{"compound": "Si(001)/SiO2 interface, model 2", "system": "Si dangling bond (backed by three Si, a model of the Pb1 centre) near the interface, 1.1 Å deep in Si, measured from interface 2", "method": "HISS", "remark": "one site in one model; the same calculation in HSE06 failed its lab check", "(+1/0) charge transition level above the Si VBM [eV]": 0.15}
{"compound": "interstitial H near the Si(001)/Si3N4 interface", "system": "bonded to 1 N (charge +1) or 1 Si (charge -1), 1.0 Å into Si from interface 1", "method": "hybrid DFT (HSE06)", "remark": "one site in one model; a metastable level; this method missed its lab check", "(0/-1) charge transition level above the Si VBM [eV]": 0.51, "depth of the (0/-1) transition level below the Si conduction band edge [eV]": 0.61, "(0/-1) charge transition level above the VBM of amorphous Si3N4 [eV]": 2.03, "(0/-1) charge transition level below the CBM of amorphous Si3N4 [eV]": 2.41}
{"compound": "Si dangling bond (two Si and one O back bonds) near the interface of HfO2 on Si(001) with a SiO2 interlayer", "system": "0.6 Å into the silicon from its upper (001) interface with SiO2 (interface 1)", "method": "hybrid DFT (HSE06)", "remark": "one site in one model; this method failed its lab check", "(+1/0) charge transition level above the Si VBM [eV]": 0.40}
{"compound": "O vacancy near the interface of Hf0.5Zr0.5O2/SiO2 on Si(001)", "system": "4.7 Å into the amorphous Hf0.5Zr0.5O2 from interface 3, the second interface of SiO2 with Hf0.5Zr0.5O2, at a site bonded to 2 Hf + 1 Zr", "method": "HISS", "remark": "one site in one model; the glass itself may hold the carrier; includes a wider rearrangement of the stack; not converged with the cell's size; a lower structure may be missing; the same calculation in HSE06 missed its lab check", "(+2/0) charge transition level above the Si VBM [eV]": 1.17}
{"compound": "an O vacancy with added F near the interface of Al2O3 on Si(001)", "system": "0.2 Å into the amorphous Al2O3 from interface 1, the upper (001) face of Si against Al2O3", "method": "DFT (r2SCAN)", "remark": "one site in one model; one charge is only metastable; the same calculation in HSE06 missed its lab check", "(+1/0) charge transition level above the Si VBM [eV]": 0.80}
{"compound": "V_N defect in the interface region of Si4O5N2 on Si(001)", "system": "z = 0.1 Å into a-Si4O5N2 (z = 0 at interface 2), bonding neighbors: 3 Si", "method": "hybrid DFT (HSE06)", "remark": "one site in one model; the defect moves or rebonds away from this site; includes a wider rearrangement of the stack; this method missed its lab check", "(+1/-1) charge transition level above the Si VBM [eV]": 0.89, "depth of the (+1/-1) transition level below the Si conduction band edge [eV]": 0.24, "(+1/-1) charge transition level above the VBM of amorphous Si4O5N2 [eV]": 3.11, "(+1/-1) charge transition level below the CBM of amorphous Si4O5N2 [eV]": 2.90}